Calculations on S2Si (P6_3mc) with vdW-DF-cx yield a magnetic moment per atom of 0.00 μB/atom.
Calculations on Ho2O8PV (I-4m2) with DD-r2SCANH (remark: 4f levels left out) yield an Eg^dir − Eg (DD-r2SCANH) of 0.00 eV.